Computed values

## Ru [No. 194], interstitial N (N_i) diffusion, along [001], the fastest diffusion direction
r2SCAN + harmonic transition-state theory results
remark: this method missed its lab check on diffusivities
log10 of the diffusivity in m²/s (100 °C): -20.3
log10 of the diffusivity in m²/s (400 °C): -14.2
log10 of the diffusivity in m²/s (800 °C): -11.3
activation energy of diffusion (Arrhenius slope at 400 °C): 1.02 eV
log10 of the diffusion prefactor D0 in m²/s (400 °C): -6.5

## monoclinic ZrO2, vacancy on the Zr sublattice (VZr), charge -3, spin 1/2, about C1 symmetry, nucleus: Zr with 7 O at 1.92 to 2.32 Å, 2.12 Å from the atom with the most spin
PBEsol on HSE06 geometries results
remark: this charge is never the stable one
quadrupole coupling eQVzz/h of ⁹¹Zr: -31.4 MHz
net spin on the atom (in its Voronoi cell): -0.011 electrons